DFT results

ordered In0.75Ga0.25P (I-43m, cubic) was studied in DFT-r2SCAN, where its calculated density equals 5.574 g/cm3, its avg. NN distance r_NN equals 2.526 angstrom, its lattice constant a equals 6.844 angstrom and its average distance from the P site to its 2 nearest neighbors equals 2.585 angstrom.
In3AlSb4 (P3m1) was studied in RPBE, where its formation enthalpy equals -0.15 eV per atom.
PtZn2 (Fm-3m, cubic) was studied in DFT-r2SCAN, where its average DOS within approximately ±0.2 eV of the Fermi level equals 0.276 states/eV per atom and its mean magnitude of the group velocity on the Fermi surface equals 10.97 10⁵ m/s.
Within DFT-PBEsol, Mg4GaSb (R-3m, rhombohedral) is found to have a calculated density of 3.333 g/cm3, an avg. NN distance r_NN of 2.741 angstrom, a lattice constant a of 4.627 angstrom, a lattice parameter c of 23.27 angstrom and a mean first-shell distance ⟨R⟩ for the Mg site of 2.997 angstrom.
Within PET-MAD-S 1.6 (machine-learned potential), Hf3ZrO8 (P-42m) (+2% biaxial strain in the (001) plane) is found to have an energy relative to the unstrained structure of 16.12 meV per atom and an average in-plane normal stress (+ tensile, − compressive) of 11.24 GPa.
An atomically thin sheet of Sb2SSeTe (+1.5% in-plane biaxial strain) was studied in r2SCAN+D3(BJ), where its energy relative to the unstrained structure equals 3.235 meV per atom and its avg. in-plane σ_2D (tension > 0) equals 1.394 N/m.
Within DFT-PBEsol, InGaAsSb (Pmm2) (-1.5% biaxial strain in the (001) plane) is found to have an energy relative to the unstrained structure of 3.515 meV per atom and an average in-plane normal stress (+ tensile, − compressive) of -1.234 GPa.
Within vdW-DF, Ag5NiSn2 (Pmm2) is found to have a mean atomic volume of 19.8 Å^3/atom.